First-principles data

Task: estimate the PBEsol result for Au self-diffusion along the Σ5 (001) twist grain boundary in fcc Au (remark: the same calculation in r2SCAN missed its lab check; may depend on the cell's width).
Answer: SIA formation energy of Au 0.70 eV